Crystal, Symmetry, System, Theory, Remark, Result
SiO2(101) surface (α-cristobalite) bearing 4.9 OH/nm² as single silanols, -, "reaction O-SiMe3* + SiH2(NEt2)2 → O-SiH2(NEt2)* + SiMe3(NEt2) (inhibitor's displacement; following O-H* + SiMe3(NMe2) → O-SiMe3* + HNMe2; the grafted Si is bonded to one O of the surface), lateral cell area of 1.63 nm²", r2SCAN+rVV10, -, zero-point correction to the activation barrier (from the adsorbed state) -0.03 eV; zero-point correction to the transition-state energy (relative to the separated reactants) -0.02 eV; zero-point correction to the adsorption energy before reaction 0.01 eV; zero-point correction to the reaction energy (from the separated reactants to the separated products) 0.00 eV
gaseous TiF(OH)2⁻, -, "singlet, anion of: fluorodihydroxotitanium", ωB97X-D3(BJ), -, Ti-F distance 1.853 Å; Ti-O distance (center to ligand) 1.898 Å; F-Ti-O angle 120 degrees; O-Ti-O angle 119 degrees
Hf(N(CH3)2)4* decomposition to Hf(N(CH3)2)3* and N(CH3)2* on the Hf/N-terminated (100) surface of HfN, -, -, harmonic transition-state theory on rev-vdW-DF2, this method missed its lab check on barriers; the program warned about an electronic state, "log10 of the forward rate constant in s⁻¹ (200 °C) 6.6; log10 of the forward rate constant in s⁻¹ (300 °C) 7.8; log10 of the forward rate constant in s⁻¹ (400 °C) 8.5; log10 of the backward rate constant in s⁻¹ (300 °C, per site at unit coverages) 3.6; log10 of the reaction probability per collision from the gas (300 °C) 0.0"
α-In2Se3 homobilayer (both tetrahedrally coordinated sides at the interface) switching from AcBbA BcCaB to AcBbA CaAbC by interlayer sliding, -, "biaxial strain of +1%, stacking sequence read from the bottom up, capital letters denote anions", r2SCAN+rVV10, "this method missed its lab check; a layer's own planes slip at some shifts, so it may keep its form only by symmetry", width of a shear domain wall (Frenkel-Kontorova model) 3.58 nm
"loss of one H atom from adsorbed CH3C(CH)CH2 to the Mo(110) surface, leaving CH3C(CH)CH* and H*", -, -, RPBE//rev-vdW-DF2, not checked against measurements, reaction energy (each species adsorbed separately) -0.41 eV
"amorphous mixed oxide of indium, gallium and zinc in the atomic proportions 4:2:3", -, "O atom (bonded to 2 In and 1 Ga; 2.32 Å from the defect) at interstitial H (charge -1; as H on metal; nearest metals In at 1.8 Å, In at 2.0 Å, Ga at 2.1 Å, In at 2.6 Å and In at 3.5 Å)", r²SCAN, such values missed their lab check; a learned potential made the glass; usually not the lowest form at this charge, quadrupole coupling C_Q of ¹⁷O 4.13 MHz; field-gradient asymmetry η 0.40
cobalt (Co), "P6_3/mmc, No. 194", "(0001) cleavage with Cd replacing Co atoms at the fracture plane, 1 Cd per 4 primitive in-plane unit cells (planar density 4.78 × 10¹⁴ cm⁻²), electrically neutral cell, fracture plane between layers initially 1.98 Å apart", PBEsol, -, "largest atomic magnetic moment (at a rigid opening of 2.2 Å) 1.78 μB; largest atomic magnetic moment (rigidly separated, far apart) 1.77 μB"
"bare, unpassivated (110) RuAl", -, "S atom (in C2H5S; bonded to C, and to 2 Ru of the surface) of reacted EtSH (split into C2H5S (on Ru) and H (on Ru)), adsorbed at an areal density of 1.00/nm²", r2SCAN ΔSCF on r2SCAN+rVV10 geometries, not checked against measurements; other products may be lower, "core-level S 2p3/2 binding-energy shift (relative to S bonded to H and C in gaseous EtSH, after adding the adsorbate-free surface's work function) -2.19 eV; initial-state part of the S 2p3/2 shift (relative to S bonded to H and C in gaseous EtSH, after adding the adsorbate-free surface's work function) 1.55 eV; final-state (screening) part of the S 2p3/2 shift (relative to S bonded to H and C in gaseous EtSH, after adding the adsorbate-free surface's work function) -3.74 eV"